First-principles data

Al(N(CH3)2)2(Me-amd) adsorbed on Al-terminated θ-CuAl2(001), Me-amd: N,N'-dimethylacetamidinate by rev-vdW-DF2 (remark: this method missed its lab check on binding energies) → Gibbs adsorption energy within the harmonic approximation at 200 °C and 10 Pa -0.61 eV, Gibbs adsorption energy within the harmonic approximation at 300 °C and 10 Pa -0.20 eV, Gibbs adsorption energy within the harmonic approximation at 400 °C and 10 Pa 0.21 eV
Si<sub>2</sub>H<sub>6</sub> surface species on a NiSi<sub>2</sub>(111) slab with silicon termination by r2SCAN+rVV10//rev-vdW-DF2 (remark: the same calculation in rev-vdW-DF2 missed its lab check on binding energies) → Gibbs adsorption energy within the harmonic approximation at 200 °C and 10 Pa 0.74 eV, Gibbs adsorption energy within the harmonic approximation at 300 °C and 10 Pa 0.96 eV, Gibbs adsorption energy within the harmonic approximation at 400 °C and 10 Pa 1.17 eV
CH3OH adsorbed on Ru(0001) by r2SCAN+rVV10//rev-vdW-DF2 (remark: the same calculation in rev-vdW-DF2 missed its lab check on binding energies) → Gibbs adsorption energy within the harmonic approximation at 200 °C and 10 Pa 0.26 eV, Gibbs adsorption energy within the harmonic approximation at 300 °C and 10 Pa 0.49 eV, Gibbs adsorption energy within the harmonic approximation at 400 °C and 10 Pa 0.72 eV
CH<sub>3</sub>CH(CH<sub>3</sub>)CH<sub>3</sub> on Al-terminated gamma-TiAl(110) by rev-vdW-DF2 (remark: this method missed its lab check on binding energies) → Gibbs adsorption energy within the harmonic approximation at 200 °C and 10 Pa 0.75 eV, Gibbs adsorption energy within the harmonic approximation at 300 °C and 10 Pa 0.96 eV, Gibbs adsorption energy within the harmonic approximation at 400 °C and 10 Pa 1.17 eV
AlH<sub>2</sub>[CH3C(NCH3)2] adsorbate on the (111) facet of Rh, Me-amd: N,N'-dimethylacetamidinate by r2SCAN+rVV10//rev-vdW-DF2 (remark: the same calculation in rev-vdW-DF2 missed its lab check on binding energies; a bond is so stretched that an adsorbate may be little more than its pieces; some starts fell apart, so it may be short-lived; the slab's lower magnetic state isn't used) → Gibbs adsorption energy within the harmonic approximation at 200 °C and 10 Pa -2.89 eV, Gibbs adsorption energy within the harmonic approximation at 300 °C and 10 Pa -2.63 eV, Gibbs adsorption energy within the harmonic approximation at 400 °C and 10 Pa -2.38 eV
Al(CH<sub>3</sub>)I<sub>2</sub> surface species on an Al<sub>3</sub>Ta(110) slab with aluminum termination by RPBE//rev-vdW-DF2 (remark: the same calculation in rev-vdW-DF2 missed its lab check on binding energies) → Gibbs adsorption energy within the harmonic approximation at 200 °C and 10 Pa 0.20 eV, Gibbs adsorption energy within the harmonic approximation at 300 °C and 10 Pa 0.48 eV, Gibbs adsorption energy within the harmonic approximation at 400 °C and 10 Pa 0.75 eV
AlF adsorbed on Ir(111) by rev-vdW-DF2 (remark: this method missed its lab check on binding energies) → Gibbs adsorption energy within the harmonic approximation at 200 °C and 10 Pa -2.21 eV, Gibbs adsorption energy within the harmonic approximation at 300 °C and 10 Pa -1.98 eV, Gibbs adsorption energy within the harmonic approximation at 400 °C and 10 Pa -1.74 eV
RhF<sub>5</sub>* on Al/Rh-terminated RhAl(110) by optB88-vdW//rev-vdW-DF2 (remark: the same calculation in rev-vdW-DF2 missed its lab check on binding energies) → Gibbs adsorption energy within the harmonic approximation at 200 °C and 10 Pa -6.30 eV, Gibbs adsorption energy within the harmonic approximation at 300 °C and 10 Pa -6.05 eV, Gibbs adsorption energy within the harmonic approximation at 400 °C and 10 Pa -5.80 eV
SiH<sub>2</sub>F<sub>2</sub> on Mo(111) by rev-vdW-DF2 (remark: this method missed its lab check on binding energies; some starts fell apart, so it may be short-lived) → Gibbs adsorption energy within the harmonic approximation at 200 °C and 10 Pa -0.28 eV, Gibbs adsorption energy within the harmonic approximation at 300 °C and 10 Pa -0.04 eV, Gibbs adsorption energy within the harmonic approximation at 400 °C and 10 Pa 0.21 eV
adsorbed cyclo[CH(SiCl<sub>3</sub>)CHCHCHCH] on the Si-terminated tetragonal MoSi<sub>2</sub>(112) surface by rev-vdW-DF2 (remark: this method missed its lab check on binding energies) → Gibbs adsorption energy within the harmonic approximation at 200 °C and 10 Pa -0.40 eV, Gibbs adsorption energy within the harmonic approximation at 300 °C and 10 Pa -0.09 eV, Gibbs adsorption energy within the harmonic approximation at 400 °C and 10 Pa 0.22 eV
AlCl2F on the mixed aluminum/nickel-terminated NiAl (110) surface by optB88-vdW//rev-vdW-DF2 (remark: the same calculation in rev-vdW-DF2 missed its lab check on binding energies) → Gibbs adsorption energy within the harmonic approximation at 200 °C and 10 Pa -0.53 eV, Gibbs adsorption energy within the harmonic approximation at 300 °C and 10 Pa -0.27 eV, Gibbs adsorption energy within the harmonic approximation at 400 °C and 10 Pa -0.01 eV
tmeda adsorbed on Co/Si-terminated CoSi(100), tmeda: tetramethylethylenediamine by optB88-vdW//rev-vdW-DF2 (remark: the same calculation in rev-vdW-DF2 missed its lab check on binding energies) → Gibbs adsorption energy within the harmonic approximation at 200 °C and 10 Pa -0.51 eV, Gibbs adsorption energy within the harmonic approximation at 300 °C and 10 Pa -0.19 eV, Gibbs adsorption energy within the harmonic approximation at 400 °C and 10 Pa 0.12 eV
CH3CHCH2 adsorbed on Cu(111) by rev-vdW-DF2 (remark: this method missed its lab check on binding energies) → Gibbs adsorption energy within the harmonic approximation at 200 °C and 10 Pa 0.76 eV, Gibbs adsorption energy within the harmonic approximation at 300 °C and 10 Pa 1.00 eV, Gibbs adsorption energy within the harmonic approximation at 400 °C and 10 Pa 1.23 eV
SiI<sub>3</sub>OH surface species on a Mo<sub>5</sub>Si<sub>3</sub>(110) slab with silicon termination by rev-vdW-DF2 (remark: this method missed its lab check on binding energies) → Gibbs adsorption energy within the harmonic approximation at 200 °C and 10 Pa 0.41 eV, Gibbs adsorption energy within the harmonic approximation at 300 °C and 10 Pa 0.70 eV, Gibbs adsorption energy within the harmonic approximation at 400 °C and 10 Pa 0.99 eV
AlH(CH3)Cl adsorbed on Al/Ir-terminated IrAl(110) by r2SCAN+rVV10//rev-vdW-DF2 (remark: the same calculation in rev-vdW-DF2 missed its lab check on binding energies; a bond is so stretched that an adsorbate may be little more than its pieces) → Gibbs adsorption energy within the harmonic approximation at 200 °C and 10 Pa -2.10 eV, Gibbs adsorption energy within the harmonic approximation at 300 °C and 10 Pa -1.83 eV, Gibbs adsorption energy within the harmonic approximation at 400 °C and 10 Pa -1.57 eV
CoH(PF3)4 adsorbed on Co(0001) by rev-vdW-DF2 (remark: this method missed its lab check on binding energies) → Gibbs adsorption energy within the harmonic approximation at 200 °C and 10 Pa 0.81 eV, Gibbs adsorption energy within the harmonic approximation at 300 °C and 10 Pa 1.08 eV, Gibbs adsorption energy within the harmonic approximation at 400 °C and 10 Pa 1.35 eV